DFT results

formula  space group  system  functional  remark  result
reaction MoCp(CO)* → Mo(Cp)* + CO* on Mo(111)  -  -  rev-vdW-DF2  this method puts whole depositions too far uphill  reaction energy for separately adsorbed reactants and products -0.56 eV
MgO  Fm-3m  C on O's site, charge +2, spin 1, about C2v symmetry, nucleus: O with 6 Mg at 2.08 to 2.14 Å, 3.27 Å from the atom with the most spin, mean of 4 alike  r2SCAN on HSE06 geometries  this charge is never the stable one  ¹⁷O C_Q -0.48 MHz; spin density integrated over the atom's Voronoi cell 0.010 electrons
amorphous Si4O5N2  -  one Xe atom, at one cell's bottleneck, in a ring of 6 Si, 1 N and 5 O atoms, centred 1.95 Å from the nearest atom of the undisturbed glass, closest contact Xe to O 2.69 Å  r2SCAN+rVV10  not checked against measurements; a learned potential made the glass  permeation energy barrier ΔE_perm (top of the easiest pathway through the glass, with the free gas as zero) 4.58 eV; diffusion barrier (highest point on the lowest-barrier path through the glass, relative to the lowest-energy site) 4.77 eV; zero-point vibrational energy correction to the permeation barrier height 0.02 eV
isolated H⁰–Ge⁰ atom pair  -  most stable electronic state found, E = 0 for the dissociated atoms  scalar-relativistic MP2  not checked against measurements  interaction energy at a separation of 0.05 Å 6268.5 eV; interaction energy at a separation of 0.07 Å 3936.2 eV; interaction energy at a separation of 0.1 Å 2314.2 eV; interaction energy at a separation of 0.125 Å 1620.9 eV; interaction energy at a separation of 0.15 Å 1186.9 eV; interaction energy at a separation of 0.2 Å 685.2 eV
ZB gallium arsenide  -  B-O pair (BGa–OAs), charge +1, atom: B with 1 O at 1.32 Å and 2 As at 2.15 Å, part of the defect  r2SCAN ΔSCF  such values missed their lab check, which had only other elements; one k-point can split like atoms by about 0.3 eV  B 1s core-level binding energy shift relative to substitutional B on the Ga site in charge state 0 0.89 eV; initial-state contribution to the B 1s core-level shift relative to substitutional B on the Ga site in charge state 0 0.20 eV; final-state contribution to the B 1s core-level shift relative to B on the Ga site in charge state 0 0.69 eV
CH₃CN adsorbed on NiAl(110) exposing both Al and Ni atoms  -  -  optB88-vdW//rev-vdW-DF2  the same calculation in rev-vdW-DF2 missed its lab check  adsorbate binding energy (negative = attractive) -1.07 eV; ΔE_f (vs. CH₄(g), NH₃(g), H₂(g)) 2.23 eV
dissociation of CrOCl₄ into CrCl₄ and O in the gas phase  -  -  ωB97M-V//ωB97X-D3(BJ)  not checked against measurements; spin-contaminated  energy required to break the bond at T = 0 K 1.83 eV
the reaction Ni(dmap)2* → Ni(dmap)* + dmap* on Ni-terminated δ-Ni2Si(100) (axes b < a < c)  -  dmap: 1-dimethylamino-2-propoxide  harmonic transition-state theory on optB88-vdW//rev-vdW-DF2  the same calculation in rev-vdW-DF2 missed its lab check on barriers; DFT didn't follow the whole path  log10 of the rate constant of the forward reaction in s⁻¹ at 200 °C 8.4; log10 of the rate constant of the forward reaction in s⁻¹ at 300 °C 9.3; log10 of the rate constant of the forward reaction in s⁻¹ at 400 °C 10.0; log10 of the site-normalized backward rate constant in s⁻¹ at unit coverages, 300 °C -5.8; log10 of the reactive uptake coefficient per gas-surface collision at T = 300 °C 0.0
the gas-phase dissociation InCl(OtBu) → In(OtBu) + Cl  -  -  r2SCAN-D4//ωB97X-D3(BJ)  not checked against measurements  energy required to break the bond at T = 0 K 2.28 eV
4H-silicon carbide  -  H dopant on a C site (HC), 4H structure, H off-center at the quasicubic C site, 1×10²⁰ defects per cm³ in the +1 charge state, ignoring scattering by free carriers, averaged over crystal directions  HSE06 (partly with r2SCAN force constants) + T-matrix and Boltzmann transport  the same calculation in r2SCAN missed its lab check on dopants that give free carriers; the defect's scattering is probably a little low; from a small supercell, whose images affect the defect strongly; rough, as an atom is too loosely held to be harmonic  phononic thermal conductivity k_ph at 200 K 168 W m-1 K-1; phononic thermal conductivity k_ph at 400 K 100 W m-1 K-1; phononic thermal conductivity k_ph at 600 K 76.2 W m-1 K-1
one Ag-for-Al substitution 4.0 Å deep in Al₃Ta(110) with Al termination  -  -  rev-vdW-DF2  this method missed its lab check on pure metals  Ag_Al defect formation energy with chemical potentials from solid Ag and solid Al 1.26 eV
the reaction iPr-amd* + H2O2* → HiPr-amd* + OOH* on Cu(111)  -  HiPr-amd: N,N'-diisopropylacetamidine, iPr-amd: N,N'-diisopropylacetamidinate  optB88-vdW//rev-vdW-DF2  the same calculation in rev-vdW-DF2 missed its lab check  E_act vs. separately adsorbed reactants 0.08 eV
Ru  P63/mmc  Ag on Ru's site at the I1 stacking fault on (0001)  r²SCAN  -  Bader charge of Ag at the site nearest the fault plane -0.12 e; nearest-neighbor distance of Ag on the site nearest the fault plane 2.715 Å; net atomic charge of Ag from Bader analysis, far from the fault -0.12 e; shortest bond length of Ag in the bulk-like region away from the fault 2.696 Å; relaxation volume Ω_rel in the bulk-like region distant from the fault 3.0 Å³
gas-phase dissociation Mg(thd)⁺ → Mg + thd⁺ (rearranged)  -  thd: 2,2,6,6-tetramethyl-3,5-heptanedionato  ωB97M-V//ωB97X-D3(BJ)  not checked against measurements  E_diss at 0 K 3.47 eV
freestanding corundum-type Al₂O₃ (α phase, R3̄c) nanosheet with (101̄0) faces and a thickness of 12 cation layers  -  top and bottom surfaces each with 2 H₂O added per 62 Å², Miller indices of the 4.8 × 4.8 × 13.0 Å cell  PBEsol on r2SCAN+rVV10 geometries  not checked against measurements  total energy referenced to the bulk alpha phase (corundum structure, R3̄c) and isolated H₂O molecules (T = 0 K) 194.5 meV per cation
Pca2₁ Hf₀.₅Zr₀.₅O₂  -  zero stress, one Hf₁₆Zr₁₆O₆₄ SQS supercell, coherent switching path through the t-phase  LDA  the same calculation in r2SCAN+rVV10 missed its lab check; real films switch at far lower fields  intrinsic coercive field from the maximum slope of the switching path, forward 14.8 MV/cm; theoretical intrinsic coercivity from the steepest slope of the polarization-reversal path, backward 14.7 MV/cm